[PBEsol] tetragonal Hf5Fe4Ga (P4/mmm, #123) (remark: doubtful): spin polarization near the Fermi level = 50.87 %
[HSEsol] Ni4Pd3Al (Fmmm): spin polarization near the Fermi level = -31.32 %, max. atomic spin moment m_s = 0.816 μ_B
[HSE06] (110)-oriented monoclinic Fe4ZnGa surface (C2/m, #12), 14.0 Å film (remark: doubtful): spin polarization near the Fermi level = -17.96 %
[r2SCAN] tetragonal CuO (copper(II) oxide) (P42/mmc, #131), vanadium dopant on a copper site, 1 in 16: spin polarization near the Fermi level = 23.46 %, total spin moment per cell = 1.485 μ_B, max. atomic spin moment m_s = 1.373 μ_B
[LDA] (11-20)-oriented hexagonal FePt2 surface (P63/mmc, #194), 8.6 Å film (remark: doubtful): spin polarization near the Fermi level = -54.08 %
[MS0] CsCl-type VRu, point defect Lu_V, 12.5% Lu (remark: doubtful): spin polarization near the Fermi level = 52.08 %, total spin moment per cell = 5.468 μ_B, max. atomic spin moment m_s = 1.166 μ_B
[HSE06] (100)-oriented tetragonal GdCu2Ge2 surface (I4/mmm, #139), 4.0 Å film: spin polarization near the Fermi level = -5.50 %, max. atomic spin moment m_s = 7.129 μ_B
[r2SCAN] cubic ZrCoNiSn (F-43m, #216), point defect Pd_Co, 1 in 8: spin polarization near the Fermi level = -49.54 %, total spin moment per cell = 12.35 μ_B, max. atomic spin moment m_s = 1.573 μ_B